- ordered Ba0.9375Sr0.0625Hf0.25Ti0.75O3 (R3m): HSE06 hybrid DFT E_f -3.3 eV per atom
- CrSi (P213): r2SCAN meta-GGA E_f -0.2 eV per atom [expt.: formation enthalpy = -15 kcal/mol (298 K)]
- Mn3Co4Ga (I4/mmm): r2SCAN meta-GGA E_f -0.2 eV per atom
- BaCd3Ga (I4mm): r2SCAN+rVV10 E_f -0.4 eV per atom
- LiNiBO3 (C2/c): r2SCAN+U E_f -2.1 eV per atom
- Sr24MnHf3O32 (Pm-3m): r2SCAN meta-GGA E_f -3.1 eV per atom
- UFeGa (P-62m), no spin: r2SCAN meta-GGA E_f 0.0 eV per atom
- Bi2In3O8 (Pm): r2SCAN meta-GGA E_f -1.5 eV per atom